compound & space group & theory & volume [Å^3/atom] \\
\hline
Cd$_3$SSe$_2$ & Imm2, No. 44 & DFT-PBE & 29 \\
TiSi4C5 & R3m & DFT (LDA) & 11 \\